Calculated properties

Crystal; Symmetry; Method; Result
orthorhombic ScZr2N2; No. 71; r²SCAN; "average QTAIM charge of Sc 1.53 e; average QTAIM charge of Zr 1.24 e; average QTAIM charge of N -2.01 e"
orthorhombic Ti2Zn3Ga; No. 25; r²SCAN; "average QTAIM charge of Ti 1.17 e; average QTAIM charge of Zn -0.54 e; average QTAIM charge of Ga -0.72 e"
rhombohedral SrMgTe2; No. 166; r2SCAN+rVV10; "average QTAIM charge of Sr 1.46 e; average QTAIM charge of Mg 1.65 e; average QTAIM charge of Te -1.56 e"
CaIr; P63/mmc; r²SCAN; "average QTAIM charge of Ca 1.38 e; average QTAIM charge of Ir -1.38 e"
hexagonal GdNiAl; No. 189; r²SCAN; "average QTAIM charge of Gd 1.34 e; average QTAIM charge of Ni -1.90 e; average QTAIM charge of Al 0.55 e"
tetragonal Mg4Ag15Sn; No. 123; r²SCAN; "average QTAIM charge of Mg 1.57 e; average QTAIM charge of Ag -0.43 e; average QTAIM charge of Sn 0.24 e"
Ca2CrAl3; P63/mmc; r²SCAN; "average QTAIM charge of Ca 1.29 e; average QTAIM charge of Cr -0.37 e; average QTAIM charge of Al -0.73 e"
BaCu2Bi2; P4/nmm; r2SCAN+rVV10; "average QTAIM charge of Ba 1.26 e; average QTAIM charge of Cu -0.14 e; average QTAIM charge of Bi -0.48 e"